Calculated properties

When a (001)-oriented surface of beta-Na$_{3}$S$_{4}$Sb (10.7 Å thin film) is calculated with r²SCAN, the calculated band gap E$_{g}$ is 2.56 eV. When P substituting for Te in Ti3Se4Te2 [P-3m1] (1 in 8) is calculated with PBE+D3(BJ), the substitutional energy is 0.52 eV. When a (010) film of NbO$_{4}$W (thickness ≈ 11 Å, indexed as {110} in the underlying tetragonal cell, Se substituted for the outermost O) is calculated with GGA-PBE, the work function is 4.48 eV. We ran GGA-PBEsol on a (001)-oriented surface of FeB-type SiTi [Pnma] (10.0 Å thin film) (remark: doubtful: it includes the strain energy of another functional's geometry) and found that its E$_{surf}$ is 2.70 J/m2. When a (010)-oriented surface of monoclinic AsGa$_{4}$P$_{2}$Sb [Cm] (10.0 Å thin film) is calculated with LDA (remark: doubtful: it includes the strain energy of another functional's geometry), the E$_{surf}$ is 0.78 J/m2. We ran GGA-PBE on a Te$_{P}$ center (site 2 of 3) in tetragonal AlIn$_{5}$P$_{6}$ [P$\bar{4}$m2] (1 out of 12) and found that its lattice parameter along the a axis is 4.206 Å, its c lattice constant is 17.93 Å, its average nearest-neighbor distance at the 4-coordinate dopant site is 2.892 Å and its change in average atomic volume is 4.095 %. When a sheet of Al$_{3}$In$_{3}$S$_{2}$Se$_{4}$ is calculated with PBEsol+D3(BJ) (remark: doubtful), the EA is 4.05 eV. When a sheet of Cu2WP2Cl2 [Fmm2] (3 layers) is calculated with r2SCAN+D3(BJ) (remark: doubtful), the work function is 3.80 eV.